DFT results

PBE0-D3(BJ)//ωB97X-D3(BJ) predicts that the gas-phase protolysis MoCp2Cl2 + N2H4 → Mo(NH2NH)Cp2Cl + HCl (remark: the same calculation in ωB97M-V missed its lab check on activation energies) has a singlet TS enthalpy at 298 K with respect to the isolated reactants (step 2 of 2) of 39.0 kJ/mol.
optB86b-vdW predicts that bilayer In$_{2}$S$_{3}$ in the α-In$_{2}$Se$_{3}$ structure, fourfold sides facing inward, on the sliding path from AcBbA BcCaB to AcBbA CaAbC stacking (at -2% biaxial strain, sites lettered from the bottom, anions in capitals) (remark: not checked against measurements; a layer's own planes slip at some shifts, so it may keep its form only by symmetry; this method probably binds layers somewhat too strongly) has a binding energy per area between adjacent layers of 19.09 meV/Å^2.
optB88-vdW//rev-vdW-DF2 predicts that the reaction Ir(EtCp)(cod)* + O* → Ir(cyclo[C(CHCH3)CHCHCHCH])(cod)* + OH* on Ir(211) (cod: 1,5-cyclooctadiene) (remark: this method puts whole depositions too far uphill; an adsorbate's ring lies on the surface, and has nearly left its metal) has a ΔE$_{r}$ (each adsorbed species calculated separately) of -0.85 eV.
harmonic transition-state theory on r2SCAN+rVV10//rev-vdW-DF2 predicts that the reaction Ru(C2H5)Cp(CO)2* → Ru(C2H4)Cp(CO)2* + H* on Ru(10-15) precovered with 11.8 H per nm² (1.69 nm² cell) (remark: the same calculation in rev-vdW-DF2 missed its lab check on clean surfaces' barriers; the barrier may be too high, as the path starts above the reactants' lowest state; may be too fast, as any rise to the separated fragments isn't counted) has a log10 of the rate constant of the forward reaction in s⁻¹ at 200 °C of -0.8, a log10 of the rate constant of the forward reaction in s⁻¹ at 300 °C of 1.5, a log10 of the rate constant of the forward reaction in s⁻¹ at 400 °C of 3.1 and a log10 γ (reaction probability per gas-phase collision with the surface, no blocking by the layer, 300 °C) of 0.0.
r2SCAN on HSE06 geometries gives W in an interstitial position in zinc-blende GaAs (space group F$\bar{4}$3m) (charge +1, spin 1/2, about C3v symmetry, nucleus: As with 4 Ga at 2.46 to 2.50 Å and 1 W at 2.89 Å, 2.89 Å from the atom with the most spin, mean of 3 alike) a quadrupole coupling constant e²qQ/h of ⁷⁵As of 66.5 MHz and a Voronoi atomic spin population ρ of -0.003 electrons.
r2SCAN predicts that the complex formed by La substituting for Hf and Si substituting for Hf in monoclinic HfO$_{2}$ (space group P2$_{1}$/c) (charge -1, C1 symmetry, atom: the defect's Si, with 4 O as neighbours) (remark: the structure may be metastable in r2SCAN) has a highest local vibrational mode (LVM) frequency with only this atom allowed to move of 623 cm⁻¹, an Einstein-oscillator wavenumber ν̃_E for one atom vibrating along its second-stiffest axis in an otherwise rigid lattice of 606 cm⁻¹ and a lowest principal Einstein frequency of the atom with the rest of the lattice held fixed of 556 cm⁻¹.
r2SCAN + T-matrix and Boltzmann transport predicts that Sc substituting for Al in alpha-Al$_{2}$O$_{3}$ (charge -1, 1 unpaired electron, no free-carrier scattering, averaged over directions) (remark: this method missed its lab check on dopants that give free carriers; the defect's scattering is probably a little low; leaves out scattering by the defect's spin or reorientation) has a defect concentration for a 10% reduction in lattice thermal conductivity at 300 K of 5.5e+19 cm^-3.
HSE06 predicts that Mo substituting for Zr in zircon-type ZrSiO$_{4}$ (remark: less sure for a partly filled d or f shell; the host's gap may be too narrow) has a trap level E$_{t}$ − E$_{v}$ (2+/+) of 1.60 eV, a trap depth E$_{c}$ − E$_{t}$ (2+/+) of 4.86 eV, a trap level E$_{t}$ − E$_{v}$ (+/0) of 2.91 eV, a trap depth E$_{c}$ − E$_{t}$ (+/0) of 3.54 eV, a trap level E$_{t}$ − E$_{v}$ (0/-) of 4.22 eV and a trap depth E$_{c}$ − E$_{t}$ (0/-) of 2.24 eV.
r2SCAN gives O at the Σ3 (112)[1-10] symmetric tilt grain boundary in fcc Al (1.28 solute atoms per nm²) (remark: this method missed its lab check) a segregation energy at the most favorable segregation site, referenced to the lowest-energy bulk Al site (negative means segregation is favorable) of -0.24 eV.
DD-r2SCAN gives the complex formed by Ti substituting for Si and H in an interstitial position in beta-Si$_{3}$N$_{4}$ (space group P6$_{3}$/m) (net spin 1 μB at charge 0 and 0 μB at charge -1, in a metastable form at charge -1) (remark: a lower electronic state was found) a trap level E$_{t}$ − E$_{v}$ (0/-) of 5.67 eV and a trap depth E$_{c}$ − E$_{t}$ (0/-) of 1.28 eV.
ωB97M-V/SMD//B3LYP-D4 predicts that the first intermediate in the aqueous cleavage of the Si-O bond of Si(OH)3-OB(OH)2 (a cluster model of borosilicate glass) by HF with HCl (3 further explicit waters, etchant at 1 mol/L, its parts already together, associative path; at this point: adduct) has a Si–O(leaving group) Wiberg bond index of 0.55, an IAO charge on the central Si atom of 1.94 e, an IAO atomic charge on the departing O atom of -0.89 e and a Wiberg bond index of the newly formed Si–F bond of 0.50.
r2SCAN + Landauer transport gives P at the Σ11 (332)[1-10] symmetric tilt grain boundary in fcc Cu (substituting for Cu, 3.34 solute atoms per nm²) (remark: this method missed its lab check on pure metals' clean boundaries; may not be converged) a RA_doped − RA_clean of 0.192 fΩ m², a RA product of 0.374 fΩ m², an average electron reflection coefficient of 29.6 % and an areal Landauer conductance of 0.7902 ×10¹⁵ S/m².
r2SCAN on r2SCAN+rVV10 geometries gives a Cl atom (in Cl3W; bonded to W) of reacted WCl6 (split into Cl3W (on Si and Ti) and 3 × Cl (on Ti)) on clean (001)-oriented C54 TiSi$_{2}$ surface (coverage 0.64 per nm²) (remark: the thin slab distorts; the surface is metastable, as it has a lower form; other products may be lower; a charge-transfer final state, so the main line may lie higher) a net Bader charge of the core-ionized chlorine atom, core-hole charge included of 0.03 e and a change in adsorbate Bader electron population from the ground state to the core-hole state (overestimates electron transfer) of 0.91.
PBE0-D3(BJ)//ωB97X-D3(BJ) predicts that the gas-phase ligand exchange via proton transfer NbBr$_{5}$ + CH$_{3}$CH(CH$_{3}$)OH → Nb(CH$_{3}$CH(CH$_{3}$)O)Br$_{4}$ + HBr (remark: the same calculation in ωB97M-V missed its lab check on activation energies) has an activation enthalpy ΔH‡ at 298 K for the singlet pathway from isolated reactants of -11.5 kJ/mol.
r2SCAN+rVV10 on r2SCAN geometries predicts that cleavage along a (001) plane doped with S at Si sites in tetragonal MoSi$_{2}$ (space group I4/mmm) (C11b structure, 2.44 S per nm² or 1 per 4 primitive cells of the plane, neutral cell, cut between atomic planes 1.33 Å apart, with Si outermost on both sides) (remark: not checked against measurements) has a change in unrelaxed cleavage energy per S atom with respect to the pristine crystal of -2.45 eV, an ideal cleavage strength (rigid separation, estimated at the opening where the r2SCAN stress peaks) of 31.1 GPa and a relative change in peak traction compared with the pure crystal, estimated at the r2SCAN peak opening of -14.3 %.
dielectric-dependent range-separated hybrid r2SCAN predicts that F_S in freestanding 1L WS$_{2}$ (2H phase, biaxial strain ε = +2%) (remark: such values missed their lab check) has a trap level E$_{t}$ − E$_{v}$ (+/0) of 1.16 eV, a trap depth E$_{c}$ − E$_{t}$ (+/0) of 1.26 eV and a Fermi-level position of the +1/0 charge-state transition, with the vacuum level as zero of -5.16 eV.
PBEsol (partly with r2SCAN force constants) + T-matrix and Boltzmann transport predicts that H substituting for Te in cubic ZnTe (charge +1, H relaxed off the site, like an interstitial beside a vacancy, no free-carrier scattering, 1e20 defects/cm³) (remark: the same calculation in r2SCAN missed its lab check on dopants that give free carriers; the defect's scattering is probably a little low) has a κ$_{L}$ reduction at 300 K of 68 % and a 1/κ$_{defective}$ − 1/κ$_{pristine}$ at 300 K of 97 m K/kW.
r2SCAN+rVV10 predicts that a single Si adatom on clean RuAl(110) (remark: not checked against measurements; the program warned about an electronic state; the slab's magnetism may be an artefact) has an adatom adsorption energy, E$_{ads}$ = E(slab+atom) − E(slab) − E(atom) of -5.943 eV.
r2SCAN gives a Ga atom (bonded to 5 O; 3.59 Å from the defect) at an O vacancy holding one H (charge +1; as H on metal; the missing O was bonded to 3 Ga; nearest metals Ga at 1.8 Å, Ga at 2.0 Å, Ga at 2.1 Å, Ga at 3.1 Å and Ga at 3.6 Å) in In-Ga-O in the amorphous phase (In:Ga at. ratio 1:5) (remark: such values missed their lab check; a learned potential made the glass) a nuclear quadrupole coupling constant C_Q of ⁷¹Ga of 26.9 MHz and a η$_{Q}$ of 0.18.
harmonic transition-state theory on rev-vdW-DF2 gives the reaction AlCpCl* → Al(Cp)* + Cl* on Al/Cu-terminated η2-CuAl(001) (axes b < c < a) (remark: this method missed its lab check on barriers) a log10 of the rate constant of the forward reaction in s⁻¹ at 200 °C of 9.8, a log10 of the rate constant of the forward reaction in s⁻¹ at 300 °C of 10.3, a log10 of the rate constant of the forward reaction in s⁻¹ at 400 °C of 10.6 and a log10 k$_{b}$ (s⁻¹ per site, unit coverages) at 300 °C of 10.4.
rev-vdW-DF2 gives the band of the rock of CH3 bonded to Si (the 3rd highest in wavenumber of 3 such; 4 modes per cell) on amorphous SiO$_{2}$ with 2.1 OSiMe3/nm² and 2.1 OH/nm² (1.5 nm² cell) (remark: not checked against measurements; one small patch, and a learned potential made the glass) an infrared band strength per cell for out-of-plane polarisation of 0.1 km/mol.
RPBE//rev-vdW-DF2 predicts that HBr on Br-precovered Mo(321) (7.2 Br/nm²) (1.11 nm² cell) (remark: the same calculation in rev-vdW-DF2 missed its lab check on clean surfaces) has an adsorption energy E$_{ads}$ (negative = bound) of 0.47 eV and a weakening of adsorption relative to the clean surface (positive if weaker) of 0.59 eV.
TASK predicts that an In vacancy near the interface of pseudomorphic In0.5Ga0.5As on InP(001) (8.1 Å into the In0.5Ga0.5As from interface 1, at a site bonded to 4 As) (remark: one site in one model; one charge is only metastable; the defect moves or rebonds away from this site; not converged with the cell's size; the same calculation in HSE06 missed its lab check) has an E$_{t}$ − E$_{v}$ (+3/+1), In$_{0.5}$Ga$_{0.5}$As of -0.12 eV and an E$_{t}$ − E$_{v}$ (+2/+1), In$_{0.5}$Ga$_{0.5}$As of -0.35 eV.
r2SCAN predicts that a native N interstitial in c-BN (charge +1, D2d symmetry, local vibrational mode: the only one, mainly a stretch of N-N) has a fractional contribution of the defect's nitrogen atom to the kinetic energy of the mode of 0.49, a fraction of the mode's kinetic energy on one N atom 1.24 Å from the defect N atom of 0.49 and a tilt of the defect N atom's oscillation direction away from ⟨100⟩ of 1 degrees.